Computed values

With DFT-PBEsol, we obtain for substitutional Ru on Al sites at the Σ27 (1 4̄ 1)/(1̄1 4̄ 5) asymmetric grain boundary (35.4°) of CsCl-type RuAl (lowest-energy of the configurations sampled, 1.77 antisite atoms nm⁻²) (remark: not checked against measurements) a segregation energy averaged over the antisite atoms (from a substitutional site in bulk RuAl, negative = favourable) of -0.86 eV.
Calculations on substitutional S on Ru sites at the RuAl(110)/TiN(111) interface (N-terminated TiN) (solute on the most open Ru site, one per 1.64 nm², 13:21 cell match, 11.3° rotation, TiN strain 1.7% and -1.2%) with DFT (r2SCAN) (remark: not checked against measurements; an idealized interface, with no sites tried inside the TiN) yield an E_seg relative to a substitutional site in bulk RuAl (negative if bound) of -0.09 eV.